DFT results

When a (11-20) surface slab of B1 Be1 Zr1 (about 8 Å thick (on the ordered crystal's own axes), with Ga for the outermost Be) is calculated with r2SCAN, the mean density of states in a window of roughly ±0.2 eV centred on EF is 0.434 states/eV per atom.
When substitutional Ag on the Pd site in As1 Ga1 Ni1 Pd1 (Pmn2₁, No. 31) (1 in 8) is calculated with r2SCAN, the mean density of states in a window of roughly ±0.4 eV centred on EF is 0.339 states/eV per atom.
When nickel monoaluminide (R-3m, No. 166) is calculated with PBEsol, the mean density of states in a window of roughly ±0.4 eV centred on EF is 0.425 states/eV per atom, the direction-averaged Drude plasma frequency is 7.276 eV, the Drude ħω_p (ab-plane component) is 7.246 eV, the ħω_p,c is 7.337 eV, the bulk resistivity × MFP, directional mean is 7.220 10⁻¹⁶ Ω m² and the basal-plane resistivity scaling figure of merit (ρ0λ) is 7.278 10⁻¹⁶ Ω m².
We ran MACE-MPA-0+D3(BJ) (machine-learned potential) on ordered InSe₀.₅S₀.₅ (Cm, No. 8) and found that its mean atomic volume is 28.6 Å³ per atom.
We ran mBJ on substitutional C on the N site (site 4 of 4) in Al5 Ga1 N6 (R3, No. 146) (4.17% C) and found that its net μ_spin per cell is 1 μB and its maximum atom-resolved spin moment is 0.340 μB.
When a neutral Cd vacancy in Cd1 Mg1 S1 Se1 (P3m1, No. 156) (36-atom cell) is calculated with PBE, the net μ_spin per cell is 1.997 μB and the maximum atom-resolved spin moment is 0.451 μB.
We ran PBEsol on a (100)-oriented surface of Al1 Ge1 Na1 (P4/nmm, No. 129) (10.4 Å film) (remark: doubtful) and found that its work function is 3.60 eV.
We ran PBE on N substituting for O (site 3 of 4) in MgZnW2O8 (P2) (1 in 16) and found that its a is 4.741 Å, its unit-cell edge length b is 5.801 Å, its cell length c is 5.006 Å, its average distance from the impurity site to its closest neighbour is 1.868 Å and its volume change per atom is 0.894 %.